{"compound": "Si(111), with one H on each top Si atom", "system": "S atom (in ClOS; bonded to O and Cl) of reacted SOCl2 (split into ClOS (on Si) and Cl (on Si)), coverage 0.87 per nm²", "method": "PBEsol ΔSCF on r2SCAN+rVV10 geometries", "remark": "not checked against measurements; other products may be lower; less sure, as electrons probably drifted into a level that the hole pulls down", "S 2p3/2 core-level shift relative to S bonded to O and 2 Cl in gas-phase SOCl₂ [eV]": -4.86}